melt-quenched amorphous InGaZnO4 (quench rate 270 K/ps), O atom (bonded to 1 Ga and 3 Zn at 1.82 to 2.35 Å), quenched, defect-free, sample ID 5 by r²SCAN (remark: such values missed their lab check; a learned potential made the glass) → ¹⁷O quadrupolar coupling constant C_Q 3.35 MHz, quadrupolar asymmetry parameter ηQ 0.50
gaseous SiCl3(SH), name: trichloro(sulfanyl)silane by ωB97M-V//ωB97X-D3(BJ) → E(cation, optimized) − E(cation, neutral geometry) -0.44 eV
Si(110), with one H on each top Si atom, after adsorbing 6.4 H per nm², removal of one surface atom as SiH4(g), 1.25 nm² cell by rev-vdW-DF2//r2SCAN+rVV10 (remark: not checked against measurements; a rebuilt layer, which a real surface needn't reach; an upper bound) → removal energy of the most easily removed site found, with surface species providing any ligands 1.91 eV
a-InGaZnO (In:Ga:Zn = 1:3:2), O atom (bonded to 2 In and 1 Ga; 2.91 Å from the defect) at interstitial H (charge +1; as a hydroxyl; nearest metals Ga at 2.4 Å, In at 2.7 Å, In at 2.7 Å, Ga at 3.0 Å and Zn at 3.3 Å) by r²SCAN (remark: such values missed their lab check; a learned potential made the glass) → ¹⁷O quadrupolar coupling constant C_Q 5.02 MHz, quadrupolar asymmetry parameter ηQ 0.20
orthorhombic Pca2_1 ZrO2:Sc (6.25% of cation sites) with compensating vacancies on 1.56% and additional uncompensated vacancies on 1.56% of the O sites, fully relaxed (zero stress), one Zr30Sc2O62 SQS realization, single ferroelectric domain, Voigt axes 1 ∥ long lattice vector and 3 ∥ P counted from fluorite by LDA (remark: not checked against measurements) → piezoelectric strain coefficient d33 -4.1 pm/V, piezoelectric strain coefficient d31 0.7 pm/V, piezoelectric strain coefficient d32 -2.7 pm/V, piezoelectric strain coefficient d15 -1.0 pm/V, piezoelectric strain coefficient d24 11.1 pm/V, substrate-clamped piezoelectric response d33,f along c -4.85 pm/V
a-InGaZnO (In:Ga:Zn = 1:4:1), O atom (neighbours Ga at 1.83 Å (which has 4 O), Ga at 1.87 Å (5 O), In at 2.16 Å (5 O); 3.25 Å from the defect) at an O vacancy (charge +1; the missing O was bonded to 1 Ga and 2 Zn; nearest metals Zn at 1.6 Å, Ga at 2.0 Å, Zn at 2.2 Å, Ga at 3.2 Å and In at 3.6 Å) by LAK on r2SCAN geometries (remark: a learned potential made the glass; this form is never the stable one in HSE06) → s-channel spin population in the atom's projector augmented-wave sphere 0.003 electrons, p-orbital spin population in the atom's PAW sphere 0.046 electrons
an isolated pair of neutral Rh and Ir atoms, lowest electronic state found by scalar-relativistic r2SCAN → energy separation of the two lowest-lying electronic configurations found at an internuclear distance of 1.5 Å 0.49 eV, energy separation of the two lowest-lying electronic configurations found at an internuclear distance of 1.6 Å 0.30 eV, energy separation of the two lowest-lying electronic configurations found at an internuclear distance of 1.8 Å 0.15 eV, energy separation of the two lowest-lying electronic configurations found at an internuclear distance of 2 Å 0.20 eV, energy separation of the two lowest-lying electronic configurations found at an internuclear distance of 2.2 Å 0.39 eV
a-InGaZnO (In:Ga:Zn = 3:1:1), O atom (bonded to 4 In; 3.18 Å from the defect) at an O vacancy (charge 0; the missing O was bonded to 3 In; nearest metals In at 1.7 Å, In at 1.8 Å, In at 2.2 Å, In at 3.2 Å and Ga at 3.6 Å) by r²SCAN (remark: such values missed their lab check; a learned potential made the glass) → ¹⁷O quadrupolar coupling constant C_Q 1.75 MHz, quadrupolar asymmetry parameter ηQ 0.16
β-Si3N4(0001) with 6.0 OH and 6.0 NH per nm², reaction O-H* + Mo(cht)(CO)3 → O-Mo(CO)3(cht·H)* (Mo(cht)(CO)3 = tricarbonyl(cycloheptatriene)molybdenum), 1.50 nm² cell by r2SCAN+rVV10 (remark: the slab has a lower form) → interatomic distance across the newly formed H–C bond in the relaxed product 1.09 Å, interatomic distance across the newly formed Mo–O bond in the relaxed product 2.16 Å
Sr3Zr2O7 (Ruddlesden-Popper), Cmc21, zero stress, ideal RP cell axes, a ≤ b by PBEsol (remark: not checked against measurements) → average Zr polar off-centering along a 0.020 Å, site-averaged Zr polar displacement δb 0.020 Å, average polar displacement of Zr along c 0.000 Å, P_ion (formal charges) 6.7 μC/cm²
aqueous Al-N scission with H2SO4 as the etching species (Al(OH)2(H2O)-NHAl(OH)2(H2O) cluster for AlN), microsolvated by 3 additional H2O, c(preassociated etchant) = 1 mol/L, entering ligand first adds to the metal center by LC-ωPBE-D3(BJ)/SMD//B3LYP-D4 (remark: this method missed its lab check; the metal has fewer neighbors than in many solids, so may react far more easily than its film; the metal may hold too few waters; ωB97M-V's barriers on metals are below measured ones; forms with a further bridge, which can be much lower, were left out) → Gibbs free energy barrier at 25 °C (largest rise from the reactants or any preceding minimum) 92.1 kJ/mol, log10 of the per-bond transition state theory rate in s⁻¹ at 25 °C with 1 M preformed etchant complex -3.3
fragmentation pathway [BCl3(NH3)]⁺ → BCl2(NH3) + [Cl]⁺ (gas phase) by ωB97M-V//ωB97X-D3(BJ) (remark: not checked against measurements) → dissociation energy at 0 K 8.05 eV
gaseous Sc(SiMe3)Cl, name: chloro(trimethylsilyl)scandium by ωB97M-V//ωB97X-D3(BJ) (remark: not checked against measurements) → adiabatic IE with rearrangement upon ionization 5.90 eV
O vacancy near the a-HfO2/monolayer-WSe2 interface, 2.0 Å into the amorphous HfO2 from interface 1, total charge +2, reaction: H in the O vacancy + H on a nearby anion → the vacancy + H2 by r2SCAN+rVV10 + transition-state theory with a kT/h prefactor (remark: one path at one site in one model; not checked against measurements) → log10 of the ZPE-corrected reverse rate constant in s⁻¹ at 125 °C 10.6, log10 of the ZPE-corrected reverse rate constant in s⁻¹ at 400 °C 11.8
baddeleyite-type HfO2, substitutional Nb on the Hf site, total magnetic moment 0 μB for q = +1 and 1 μB for q = 0 by HSE06 → ε(+/0) − Ev 3.76 eV, Ec − ε(+/0) 1.96 eV
product complex for the gas-phase protonolysis reaction IrF6 + HCOOH → Ir(HCOO)F5 + HF, spin multiplicity 4 by r2SCAN-D4//ωB97X-D3(BJ) (remark: not checked against measurements; strong spin-orbit coupling is left out) → enthalpy change from the free reactants at 298 K 34.8 kJ/mol